First-principles data

When the Pd<sub>2</sub>Au (001) surface (No. 63) (9.9 Å thick film) is calculated with WC (remark: doubtful: it includes the strain energy of another functional's geometry), the specific surface energy is 1.69 J/m².
When the CoPdGe (100) surface (No. 129) (5.4 Å thick film) is calculated with DFT (PBEsol), the specific surface energy is 1.85 J/m².
We ran DFT (PBE) on the GeSc<sub>2</sub>SeTe<sub>3</sub> (100) surface (No. 44) (11.6 Å thick film) and found that its specific surface energy is 0.07 J/m².
We ran optB88-vdW on the HfGeO<sub>4</sub> (100) surface (No. 65) (6.6 Å thick film) (remark: doubtful: it includes the strain energy of another functional's geometry) and found that its specific surface energy is 0.89 J/m².
When the orthorhombic FeTe<sub>2</sub> (010) surface (9.4 Å thick film) is calculated with RPBE (remark: doubtful: it includes the strain energy of another functional's geometry), the specific surface energy is 0.65 J/m².
We ran SevenNet-l3i5 (machine-learned potential) on the PtTe (11-20) surface (No. 166) (7.9 Å thick film) and found that its specific surface energy is 0.66 J/m².
When the (110) surface of HfTiSi4 (F222) (8.5 Å film) is calculated with MACE-MPA-0 (machine-learned potential), the specific surface energy is 2.02 J/m².
When the In<sub>5</sub>P<sub>2</sub>As<sub>2</sub>Sb (100) surface (No. 119) (4.3 Å thick film) is calculated with DFT (PBEsol), the specific surface energy is 0.46 J/m².
When the (11-20) surface of gamma-MoC (P-6m2) (8.7 Å film) is calculated with DFT (PBEsol), the specific surface energy is 3.75 J/m².
We ran DFT (PBE) on the ZrVC<sub>2</sub> (10-10) surface (No. 166) (5.4 Å thick film) (remark: doubtful: it includes the strain energy of another functional's geometry) and found that its specific surface energy is 3.14 J/m².
When the Al<sub>2</sub>GaP<sub>2</sub>As (11-20) surface (No. 156) (3.9 Å thick film) is calculated with DFT (PBEsol), the specific surface energy is 0.71 J/m².
We ran DFT (PBE) on the Mg<sub>2</sub>ZnO<sub>3</sub> (001) surface (No. 71) (13.6 Å thick film) and found that its specific surface energy is 1.99 J/m².
When the TiGeSi (110) surface (No. 22) (8.4 Å thick film) is calculated with DFT (PBEsol), the specific surface energy is 2.13 J/m².
We ran vdW-DF-C09 on the InN (10-10) surface (6.1 Å thick film) (remark: doubtful: it includes the strain energy of another functional's geometry) and found that its specific surface energy is 1.46 J/m².
When the Pt<sub>2</sub>Si<sub>3</sub> (0001) surface (No. 194) (18.2 Å thick film) is calculated with DFT (LDA) (remark: doubtful: it includes the strain energy of another functional's geometry), the specific surface energy is 1.38 J/m².
We ran rSCAN on the B<sub>2</sub>NP (11-20) surface (No. 160) (7.2 Å thick film) (remark: doubtful: it includes the strain energy of another functional's geometry) and found that its specific surface energy is 0.58 J/m².
When the PdAu (001) surface (No. 10) (11.5 Å thick film) is calculated with SevenNet-0 (machine-learned potential), the specific surface energy is 1.02 J/m².
When the ScIn<sub>2</sub>N<sub>3</sub> (100) surface (No. 36) (5.3 Å thick film) is calculated with PET-OMat-S+D3(BJ) (machine-learned potential), the specific surface energy is 1.68 J/m².
When the (100) surface of orthorhombic ZnGeN2 (Pna21) (8.2 Å film) is calculated with DFT (PBE) (remark: doubtful: it includes the strain energy of another functional's geometry), the specific surface energy is 1.61 J/m².
We ran DFT (PBE) on the Ti<sub>3</sub>S<sub>4</sub> (0001) surface (No. 176) (8.4 Å thick film) (remark: doubtful: it includes the strain energy of another functional's geometry) and found that its specific surface energy is 0.93 J/m².
We ran DFT (PBEsol) on the SnSi<sub>2</sub>CGe<sub>2</sub> (100) surface (No. 44) (5.4 Å thick film) and found that its specific surface energy is 0.76 J/m².
We ran DFT (PBEsol) on the Ag<sub>2</sub>InAlSe<sub>4</sub> (100) surface (No. 82) (12.0 Å thick film) and found that its specific surface energy is 0.59 J/m².
We ran TPSS on the CuTe<sub>2</sub>I (110) surface (No. 14) (8.0 Å thick film) (remark: doubtful: it includes the strain energy of another functional's geometry) and found that its specific surface energy is 0.20 J/m².
When the CuO (101) surface (No. 131) (7.6 Å thick film) is calculated with DFT (PBE) (remark: doubtful: it includes the strain energy of another functional's geometry), the specific surface energy is 0.59 J/m².